Computed values

rev-vdW-DF2 predicts that SiH3 on TaSi2(10-12) with Si termination and an I precoverage of 6.5 per nm² (supercell area of 1.53 nm²) (remark: the surface itself rearranges; the layer rearranges into a higher form than its reference, and a lower one may exist; an adsorbed state may be short-lived; the search may have missed a lower arrangement of the layer) has a minimum Si(ads)-Si(surf) bond distance of 2.50 Å, a d_min(Si–Ta), adsorbate Si to surface Ta of 2.59 Å, a d_min(H–Ta), adsorbate H to surface Ta of 1.87 Å and a d_max(Si-H) within the adsorbate of 1.79 Å.